Computed values

Formula	Symmetry	System	Theory	Remark	Result	experiment
Sn₂Ge₄Se₃Te₃	Cm	Sb_Te (site 2 of 2), with 11.1% antimony	PBEsol	-	a 7.116 Å; lattice parameter b 12.38 Å; lattice constant c 7.379 Å; average bond length at the dopant site (6 nearest neighbors) 2.944 Å; volumetric strain based on volume per atom -0.656 %	-
Ta₂VC₃	I4/mmm	-	PBE	doubtful: it includes the strain energy of another functional's geometry	heat of formation -0.57 eV/atom	-
ordered Sn₀.₇₅Si₀.₂₅O₂	R3̄	neutral V_Sn, calculated in a cell of 24 atoms	PBEsol	-	calculated HOMO-LUMO energy gap ΔE_HL 0.000 eV	-
InGa7Se8	Pm	-	LDA	doubtful: it includes the strain energy of another functional's geometry	heat of formation -0.55 eV/atom	-
ordered In₀.₅Al₀.₅P	Cm	-	LDA	-	V/N 22.4 Å³ per atom	-
ordered MoS₁.₅Se₀.₅	P2₁/m	-	LDA	doubtful: it includes the strain energy of another functional's geometry	heat of formation -1.00 eV/atom	-
Ta₂O₅(110)	Cmmm	11.0 Å thick layer	PBEsol	-	ionization potential (IP) 6.55 eV	-
TiNiSi₂(100)	Pmmn	9.6 Å thick layer	PBEsol	-	DOS within ~0.2 eV of E_F 0.581 states/eV per atom	-
CaSnO3	I4/mcm	-	PBE	-	density ρ 5.314 g cm⁻³; average distance from each atom to its closest neighbor 2.143 Å; a 5.618 Å; lattice constant c 8.191 Å; average nearest-neighbor distance around Sn (CN = 6) 2.063 Å	CaSnO3 (perovskite type, Pnma): density = 5.572 g/cm³ (X-ray cell volume)
ordered In₀.₄Ga₀.₂Al₀.₄P	R3m	-	PBEsol	-	heat of formation -0.37 eV/atom	-
ordered Cd₀.₇₅Hg₀.₂₅S	Cm	-	Stillinger-Weber (force field)	-	V/N 24.9 Å³ per atom	-
CaCuF₄	I4/mcm	neutral V_Ca, calculated in a cell of 24 atoms	PBE	-	avg. 1NN radial relaxation around the defect (+ outward, − inward) 0.246 Å; largest host-atom relaxation distance 0.322 Å	-